First-principles data

Crystal  System  Functional  Remark  ΔBE(O 1s) relative to the O mean in the defect-free film [eV]
non-crystalline In–Ga–Zn oxide with [In]:[Ga]:[Zn] = 2:1:3  O atom (of a hydroxyl; neighbours Zn at 2.05 Å (which has 4 O), In at 2.16 Å (5 O), In at 2.51 Å (6 O); H at 0.988 Å; 0.99 Å from the defect) at two interstitial H from a split H2 (charge 0; as one H on metal and a hydroxyl; the metals nearest to either H are Zn at 1.7 Å, Zn at 1.8 Å, Zn at 2.2 Å, In at 2.6 Å and In at 2.8 Å)  LAK ΔSCF on r²SCAN geometries  a learned potential made the glass  1.65